First-principles data

| Compound | System | Theory | Remark | Change in adsorption energy relative to the clean surface (positive = weaker binding) [eV] |
|---|---|---|---|---|
| HCOOH adsorbate on Ru(0001) predosed with 1.3 dmpd per square nanometre | 1.59 nm² cell, dmpd: 2,4-dimethylpentadienyl | r²SCAN+rVV10//rev-vdW-DF2 | the same calculation in rev-vdW-DF2 missed its lab check on clean surfaces; the clean surface's cell may differ in width | 0.12 |
| SiH3SiHSiH3 adsorbed on Co/Si-terminated CoSi(100) precovered with 3.2 Me-amd per nm² | 1.56 nm² cell, Me-amd: N,N'-dimethylacetamidinate | RPBE//rev-vdW-DF2 | the same calculation in rev-vdW-DF2 missed its lab check on clean surfaces; the layer has a lower arrangement that the search missed; the clean surface's cell may differ in width | 4.67 |
| Rh(hfac)(CO)2 adsorbed on Rh(111) precovered with 11.4 Al per nm² | 1.57 nm² cell, hfac: hexafluoroacetylacetonate | optB88-vdW//rev-vdW-DF2 | the same calculation in rev-vdW-DF2 missed its lab check on clean surfaces; the surface itself rearranges; it may split as it lands; the layer has a lower arrangement that the search missed; the search may have missed a lower arrangement of the layer; it binds differently on the clean surface | -2.19 |
| Mo(N(CH3)2)4 adsorbed on Mo(321) precovered with 5.4 CH3 per nm² | 1.67 nm² cell | rev-vdW-DF2 | this method missed its lab check on clean surfaces; the layer rearranges into a higher form than its reference, and a lower one may exist; an adsorbed state may be short-lived; the search may have missed a lower arrangement of the layer | 2.09 |
| Ir(cod)Cp adsorbed on Ir(211) precovered with 7.7 CO per nm² | 1.82 nm² cell, cod: 1,5-cyclooctadiene | RPBE//rev-vdW-DF2 | the same calculation in rev-vdW-DF2 missed its lab check on clean surfaces; it binds differently on the clean surface | 2.01 |
| Si3H8 adsorbed on Si-terminated TaSi2(10-12) precovered with 7.9 Cl per nm² | 1.53 nm² cell | r²SCAN+rVV10//rev-vdW-DF2 | the same calculation in rev-vdW-DF2 missed its lab check on clean surfaces; the surface itself rearranges; the layer rearranges into a lower form than its reference; an adsorbed state may be short-lived; it may split as it lands; may include a further rebuilding of the surface; the clean surface was searched harder than the layer; it binds differently on the clean surface | 0.83 |
| adsorbed SiH2I2 on Si-terminated Mo3Si(110) carrying 14.8 pre-adsorbed F per nm² | 1.35 nm² cell | r²SCAN+rVV10//rev-vdW-DF2 | the same calculation in rev-vdW-DF2 missed its lab check on clean surfaces; the surface itself rearranges; the layer rearranges into a lower form than its reference; an adsorbed state may be short-lived; it may split as it lands; may include a further rebuilding of the surface; it binds differently on the clean surface | 1.54 |